Calculated properties

HISS run on near-interface V_O for SiO2 on the polar c-plane faces of 4H-SiC, 0.9 Å into the amorphous SiO2 from interface 1, the Si face (0001) of 4H-SiC against SiO2, site bonded to 2 Si (remark: one site in one model; shallow levels aren't counted) finished: stable charge with the Fermi level at the VBM of 4H-SiC = 2 e, stable charge with the Fermi level at the CBM of 4H-SiC = 0.00 e
r2SCAN run on a-InGaZnO4 obtained at a quenching rate of 270 K ps⁻¹, Ga atom (bonded to 4 O; 3.08 Å from the defect) (the lower in shift of 2 such) at an O vacancy holding two H (charge 0; as two H on metals; the missing O was bonded to 2 In and 2 Ga; nearest metals Ga at 1.8 Å, In at 2.1 Å, Ga at 2.4 Å, In at 2.5 Å and In at 3.6 Å) (remark: not checked against measurements; a learned potential made the glass; with the core hole its sign may differ) finished: initial-state Ga 1s binding-energy shift (relative to its element's mean in the defect-free film) = 0.15 eV, initial-state Ga 1s binding-energy shift (relative to the same atom without the defect) = -0.08 eV
r2SCAN run on TaN in No. 187, self-supporting film (orientation (11-20), thickness 0.44 nm), 3-atomic-layer-thick film (remark: magnetic here, unlike the bulk, perhaps spuriously) finished: largest atomic magnetic moment = 0.47 μB, lowest atomic magnetic moment (negative if opposed to the largest) = 0.00 μB, net sum of the atomic magnetic moments (per 6-atom cell) = 1.04 μB
r2SCAN+rVV10 run on Al(111) with 3.6 I per nm² on its terrace, etch step *AlI + *I → AlI2(g) (the Al is an adatom, and takes I from the terrace), 1.10 nm² cell (remark: not checked against measurements; another form of the site takes a further ligand with no barrier; other bonds change too; the saddle may be that of another motion) finished: reverse barrier (from the adsorbed products) = 0.31 eV
CCSD(T)//ωB97X-D3(BJ) run on TaO2⁺ formation from gas-phase TaO2Cl (e⁻ + TaO2Cl → TaO2⁺ + Cl + 2e⁻) (remark: not checked against measurements) finished: thermochemical threshold energy at 0 K = 13.09 eV
r2SCAN+rVV10 + harmonic transition-state theory on rescaled rev-vdW-DF2 geometries and vibrations run on C diffusion into the stepped Mo(321) surface, 1.8 × 10¹⁴ C atoms/cm², migration from the most favorable site no deeper than 2.15 Å to the most favorable one 2.15–4.3 Å deep finished: log10 of the rate constant in s⁻¹ (200 °C) = -8.8, log10 of the rate constant in s⁻¹ (300 °C) = -5.0, log10 of the rate constant in s⁻¹ (400 °C) = -2.3
r2SCAN+rVV10 run on bare (0001) surface of α-Al2O3, ligand transfer O* + NbCl5 → O-NbCl4* + Cl*, which hands Cl to a top Al atom (originally bonded to 3 O), 1.37 nm² surface cell (remark: not checked against measurements) finished: adsorption energy before reaction (negative if bound) = -3.01 eV, reaction energy (from the separated reactants to the product) = -3.52 eV, reaction energy (from the separated reactants to the product, at the best site found) = -4.01 eV
r2SCAN-D4//ωB97X-D3(BJ) run on gas-phase dissociative ionization e⁻ + WCp2 → WCp⁺ + Cp + 2 e⁻ (remark: not checked against measurements; a ground state's spin is unsure) finished: thermochemical threshold energy at 0 K = 11.92 eV
r2SCAN run on non-crystalline In-Ga oxide of metal composition In:Ga = 3:1, In atom (with a share of the trapped electrons; neighbours O at 2.08, 2.22, 2.26 and 2.29 Å; nearest metal In at 2.88 Å; 1.91 Å from the defect) at an O vacancy (charge 0; the missing O was bonded to 3 In and 1 Ga; nearest metals In at 1.9 Å, In at 2.2 Å, In at 2.5 Å, Ga at 3.1 Å and Ga at 3.5 Å) (remark: a learned potential made the glass; it may ionize in a larger cell; includes a lasting rearrangement of the glass) finished: gain of s electrons in the atom's sphere (relative to the same atom without the defect) = 0.09
transition-state theory on r2SCAN+rVV10 run on system of one Ne atom and a single unsupported 1H-MoSe2 sheet without defects (remark: not checked against measurements; rough, by a factor of ten or more; no tunnelling) finished: log10 of the rate of crossing the barrier through the sheet in s⁻¹ (per opening, from the gas at 1 bar, 25 °C) = -110.7, log10 of the prefactor for crossing the barrier through the sheet in s⁻¹ (per opening, from the gas at 1 bar, 25 °C) = 5.5, log10 of the rate of crossing the barrier through the sheet in s⁻¹ (per opening, from the gas at 1 bar, 400 °C) = -45.7, log10 of the prefactor for crossing the barrier through the sheet in s⁻¹ (per opening, from the gas at 1 bar, 400 °C) = 5.8
rev-vdW-DF2 run on Al–Cl bond cleavage in Al(N(CH3)2)Cl2* yielding Al(N(CH3)2)Cl* and Cl* on the Al/Rh termination of RhAl(110) (remark: this method missed its lab check) finished: activation barrier from the adsorbed reactant = 0.14 eV, energy of the transition state relative to the gas-phase reactant = -2.24 eV
PBEsol on r2SCAN+rVV10 geometries run on perovskite-phase SrTiO3 with Zr occupying 4 of the Ti sites in 8 formula units, single quasirandom supercell relaxed to zero stress, Cc, pseudocubic axes ordered a ≤ b ≤ c (remark: not checked against measurements) finished: mean Born effective charge of Sr along a = 2.48 e, mean Born effective charge of Sr along b = 2.56 e, mean Born effective charge of Sr along c = 2.56 e, mean Born effective charge of Ti along a = 6.33 e, mean Born effective charge of Ti along b = 6.05 e, mean Born effective charge of Ti along c = 6.05 e
r2SCAN with spin–orbit coupling run on LaNiIn in No. 189, r2SCAN lattice parameters and atomic positions finished: ballistic conductance per area (across the (0001) plane) = 0.572 ×10¹⁵ S/m², ballistic conductance per area (across the (10-10) plane) = 0.350 ×10¹⁵ S/m², ballistic conductance per area (across the (11-20) plane) = 0.351 ×10¹⁵ S/m², ballistic conductance per area (across the (10-11) plane) = 0.533 ×10¹⁵ S/m²
RPBE ΔSCF on r2SCAN+rVV10 geometries run on clean NiAl(110) surface, N atom (bonded to N, and to Al and 2 Ni of the surface) of intact adsorbed N2O, θ = 1.08 nm⁻² (remark: not checked against measurements; at best metastable, as a reacted form is lower) finished: core-level N 1s binding-energy shift (relative to N bonded to N in gaseous N2O, after adding the adsorbate-free surface's work function) = -5.57 eV
r2SCAN + T-matrix and Boltzmann transport run on C in No. 227, niobium at a substitutional site, off-centre Nb configuration, q = +1, n_def = 1 × 10^20 cm^-3, phonon–electron scattering omitted (remark: this method missed its lab check on dopants that give free carriers) finished: mean phonon-defect scattering rate from the mass change alone (4 THz) = 3.0 ns⁻¹, mean phonon-defect scattering rate from the mass change alone (6 THz) = 35 ns⁻¹, mean phonon-defect scattering rate from the mass change alone (8 THz) = 520 ns⁻¹, mean phonon-defect scattering rate from the mass change alone (12 THz) = 150 ns⁻¹, mean phonon-defect scattering rate from the mass change alone (16 THz) = 66 ns⁻¹, mean phonon-defect scattering rate from the mass change alone (24 THz) = 76 ns⁻¹
r2SCAN+rVV10 run on SiH(NMe2)3 adsorbed on bare Pt(111), coverage 0.94 per nm², intact (remark: this method missed its lab check; at best metastable, as a reacted form is lower in r2SCAN+rVV10) finished: adsorption energy (negative if bound) = -2.07 eV
optB88-vdW//rev-vdW-DF2 run on AlH3 adsorbed on the Al-terminated RuAl(100) surface (remark: the same calculation in rev-vdW-DF2 missed its lab check on binding energies) finished: harmonic free energy of adsorption at 10 Pa (200 °C) = -1.09 eV, harmonic free energy of adsorption at 10 Pa (300 °C) = -0.84 eV, harmonic free energy of adsorption at 10 Pa (400 °C) = -0.58 eV
HSE06 run on h-BN in No. 194, substitutional bromine impurity at the nitrogen site finished: distance from the Br atom to its nearest neighbour, B (charge +2) = 1.99 Å, displacement of the Br atom from the lattice site (charge +2) = 0.99 Å, distance from the Br atom to its nearest neighbour, B (charge +1) = 1.99 Å, displacement of the Br atom from the lattice site (charge +1) = 1.14 Å, distance from the Br atom to its nearest neighbour, B (charge 0) = 2.04 Å, displacement of the Br atom from the lattice site (charge 0) = 1.38 Å
ωB97M-V//r2SCAN+rVV10 run on fluorinated wurtzite ZnO(10-10) with 11.9 F/nm², ligand transfer F* + SnCl4 → Cl* + SnFCl3, which hands Cl to a top Zn atom (originally bonded to 4 F and 1 O), 1.34 nm² surface cell (remark: r2SCAN+rVV10 missed its lab check on barriers; a higher saddle may lie on the way; much of the barrier may be the way back from a partly reacted state; the surface is metastable, as it has a lower form) finished: activation barrier (from the adsorbed state) = 0.56 eV, transition-state energy (relative to the separated reactants) = -0.38 eV, reverse barrier (from the adsorbed products) = 0.88 eV, overall barrier (largest rise from any state to a later one, desorption included) = 1.04 eV
detailed balance with unit sticking on optB88-vdW//rev-vdW-DF2 run on CH3F adsorbed on Si-terminated NbSi2(10-12) (remark: the same calculation in rev-vdW-DF2 missed its lab check on binding energies) finished: log10 of the desorption rate constant in s⁻¹ (200 °C) = 12.5, log10 of the desorption rate constant in s⁻¹ (300 °C) = 12.8, log10 of the desorption rate constant in s⁻¹ (400 °C) = 12.9
r2SCAN run on β-Si3N4, migration of the iron interstitial, path: the lowest for long-range travel along one line, charge 0 (remark: not checked against measurements) finished: migration barrier = 0.37 eV, migration volume (positive if pressure raises the barrier) = 1.6 Å³
LDA run on wurtzite Al0.67Sc0.33N containing 16.7 at.% boron relative to total cations, (0001) monodomain film, in-plane biaxial strain +1%, a single quasi-random Al24Sc16B8N48 configuration (remark: not checked against measurements) finished: elastic constant C11 = 258 GPa, elastic constant C12 = 140 GPa, elastic constant C13 = 123 GPa, elastic constant C33 = 167 GPa, elastic constant C44 = 99 GPa
rev-vdW-DF2 run on SiH2Cl adsorbed on the silicon-terminated (112) face of tetragonal MoSi2 already covered with 12.1 oxygen atoms per square nanometer, surface cell area 1.24 nm² (remark: the surface itself rearranges; the layer has a lower arrangement that the search missed; may include a further rebuilding of the surface) finished: shortest bond from adsorbate Si to surface Si = 2.38 Å, shortest bond from adsorbate Cl to surface Si = 2.63 Å, Si-H bond length within the adsorbate = 1.49 Å, Si-Cl bond length within the adsorbate = 2.14 Å
TASK run on interstitial H atom near the interface of Al2O3 with Al0.25Ga0.75N(0001), 5.0 Å into the Al0.25Ga0.75N from interface 2, the N face, (000-1), of Al0.25Ga0.75N against Al2O3, bonded to 1 Ga + 1 N at charge +1, bonded to 1 Al + 2 Ga at charge -1 (remark: one site in one model; the same calculation in HSE06 missed its lab check) finished: transition level above valence band of Al0.25Ga0.75N (+1/-1) = 2.43 eV